Simulation summary

methylated amorphous SiO2 (a model of SiOCH), with 2.8 Si-CH3 and 1.4 OH per nm², RuO4 adsorbed on a full inhibitor layer of bis(dimethylamino)dimethylsilane (bound by SiMe2(NMe2)2 + H* → SiC4H12N* + C2H7N; 0.7 per nm²), 1.45 nm² cell
functional: transition-state theory on rev-vdW-DF2//r2SCAN+rVV10
remark: not checked against measurements; one patch of a glass that a learned potential made; the slab may have a lower form; with estimated vibrations
activation energy for molecular desorption from the Arrhenius equation at 250 °C: 0.29 eV
150 °C rate constant for desorption as the intact molecule, as log10(k/s⁻¹): 11.9
250 °C rate constant for desorption as the intact molecule, as log10(k/s⁻¹): 12.6
350 °C rate constant for desorption as the intact molecule, as log10(k/s⁻¹): 13.0